Calculated properties

Calculations on Co(CO)3(NO) adsorbed on a full inhibitor layer of butanethiol (bound by BuSH → C4H9S* + ½ H2; 6.1 per nm²), less one molecule per cell, on pristine Cu(111) (supercell area 1.48 nm², p_gas = 10 Pa) with transition-state theory on r2SCAN+rVV10 (remark: not checked against measurements; with estimated vibrations) yield a log₁₀ of the equilibrium fractional surface coverage of the undissociated molecule at 250 °C, reactions excluded of -8.9.